Calculated properties

Sb3Ru/a-HfO2 interface by r2SCAN (remark: a learned potential made the glass; this method failed a lab check: effective work function on HfO₂) => effective work function 4.84 eV
P6/mmm NbB2(0001) on F-43m SiC(111)B, fit 2 by r2SCAN+rVV10 with HSE06 band edges (remark: this method failed a lab check: a barrier's change between two metals on one substrate) => n-SBH -0.163 eV, p-SBH 2.39 eV
C2/m HgCdO2(100) on C2/c SrSiO3(10-1) by r2SCAN+rVV10 with HSE06 band edges => valence-band edge of HgCdO2 above that of SrSiO3 1.74 eV, conduction-band edge of HgCdO2 above that of SrSiO3 -2.87 eV
TiAl3(101) (I4/mmm)/CuBSe2(110) (I-42d) interface by r2SCAN+rVV10 with HSE06 band edges (remark: this method failed a lab check: a barrier's change between two metals on one substrate) => n-SBH 1.16 eV, p-SBH 1.19 eV
Pt2B(0001) (P63/mmc)/Al2O3(01-12) (R-3c) interface by r2SCAN+rVV10 => shortest interatomic distance across the interface 2.15 Å, interface dipole 0.877 eV
CuPd(110) on B2O3(01−11) (trigonal boria structure) by r2SCAN+rVV10 (remark: this method failed a lab check: a work of adhesion's change between two substrates) => reversible work per unit area to separate the interface into two free surfaces 0.500 J m⁻², W_adh (upper limit 2 × metal surface energy) 0.499 J m⁻², Young contact angle θY 138 deg
SiC(110) (F-43m)/ScNiSb(110) (F-43m) interface by r2SCAN+rVV10 => work per unit area to separate the interface into two free surfaces 2.70 J m⁻², shortest interatomic distance across the interface 2.04 Å, interface dipole 1.18 eV
MnBi(10-11) (P63/mmc)/Os(10-10) (P63/mmc) interface by r2SCAN+rVV10 => work per unit area to separate the interface into two free surfaces 3.73 J m⁻², shortest interatomic distance across the interface 2.46 Å, contact potential difference (CPD) -1.66 eV
Ca2Ga2Se2S3(111) surface (space group Pbca, No. 61) by r2SCAN => surface energy σ 0.44 J m⁻²
BeSe (space group P63/mmc) by HSE06 => calculated VBM–CBM gap 1.07 eV [observed: BeSe (F-43m): band gap = 4.0 eV]
Mo5Si3(100) (I4/mcm)/BaZrO3(100) (Pm-3m) interface by r2SCAN+rVV10 (remark: this method failed a lab check: work of separation) => work per unit area to separate the interface into two free surfaces 2.09 J m⁻²
Y5Ti3N8 (space group R-3m) by r2SCAN => net spin moment 0.00 μB per atom
Hf(0001) (P63/mmc)/HgCdTe2(001) (P-4m2) [zincblende (100)] interface by r2SCAN+rVV10 (remark: this method failed a lab check: work of separation) => work per unit area to separate the interface into two free surfaces 2.12 J m⁻²
Pt6Si5(001) (P21/m)/B6As(0001) (R-3m) interface, fit 2 by r2SCAN+rVV10 (remark: this method failed a lab check: work of separation) => work per unit area to separate the interface into two free surfaces 3.39 J m⁻²
LiZn(100) (Fd-3m)/TiO2(100) (P42/mnm) interface by r2SCAN+rVV10 with HSE06 band edges (remark: this method failed a lab check: a barrier's change between two metals on one substrate) => n-SBH 0.468 eV, p-SBH 2.91 eV
KTaO3(100) (Pm-3m)/Si(110) (Fd-3m) interface, fit 2 by r2SCAN+rVV10 => work per unit area to separate the interface into two free surfaces 1.13 J m⁻², shortest interatomic distance across the interface 1.67 Å, interface dipole -2.95 eV